First-principles data

* methylated amorphous SiO2 with 2.8 Si-CH3/nm² and 1.4 OH/nm² (model of SiOCH), tricarbonyl(1,3-cyclohexadiene)ruthenium adsorbed on a full inhibitor layer of (dimethylamino)trimethylsilane (bound by SiMe3(NMe2) + H* → SiC3H9* + C2H7N; 0.7 per nm²), 1.45 nm² of surface per supercell: r²SCAN+rVV10 (remark: not checked against measurements; one patch of a glass that a learned potential made; the slab may have a lower form) molecular adsorption energy (negative if bound) -0.65 eV
* Mo (110), bare, benzenethiol adsorbed, 1.12 nm² of surface per supercell: optB88-vdW//r²SCAN+rVV10 (remark: not checked against measurements) molecular adsorption energy (negative if bound) -3.12 eV
* NH2/NH-terminated amorphous Si3N4 (4.3 NH2/nm², 4.3 NH/nm²), FC6H4NH2 adsorbed, 1.16 nm² of surface per supercell: r²SCAN+rVV10 (remark: not checked against measurements; one patch of a glass that a learned potential made; the reference surface relaxed to a lower form; the slab has a lower form) molecular adsorption energy (negative if bound) -0.89 eV
* clean (100) surface of TiN, tetrakis(dimethylamido)molybdenum adsorbed on a full inhibitor layer of butanethiol (bound by BuSH → C4H9S* + ½ H2; 5.6 per nm²), less one molecule per cell,, 1.78 nm² of surface per supercell: r²SCAN+rVV10 (remark: not checked against measurements; its electronic state is in doubt; the reference layer relaxed to a lower form) molecular adsorption energy (negative if bound) -0.67 eV
* a-Al2O3 (7.2 OH/nm²), Mo(CO)6 adsorbed on a full inhibitor layer of 1-octanethiol (bound by OctSH + OH* → C8H17S* + H2O; 4.5 per nm²), less one molecule per cell,, 1.11 nm² of surface per supercell: rev-vdW-DF2//r²SCAN+rVV10 (remark: not checked against measurements; one patch of a glass that a learned potential made; the slab has a lower form) molecular adsorption energy (negative if bound) -0.39 eV
* bare W(110), bis(tert-butylimido)bis(dimethylamido)molybdenum adsorbed on a full inhibitor layer of bis(dimethylamino)dimethylsilane (bound by SiMe2(NMe2)2 → SiC4H12N* + C2H6N*; 1.3 per nm²), 1.48 nm² cell: optB88-vdW//r²SCAN+rVV10 (remark: not checked against measurements) molecular adsorption energy (negative if bound) -0.98 eV
* Ru (0001), bare, bis(ethylcyclopentadienyl)ruthenium adsorbed on a full inhibitor layer of pivalic acid (bound by tBuCOOH → C5H9O2* + ½ H2; 3.8 per nm²), 1.57 nm² of surface per supercell: rev-vdW-DF2//r²SCAN+rVV10 (remark: not checked against measurements) molecular adsorption energy (negative if bound) -0.58 eV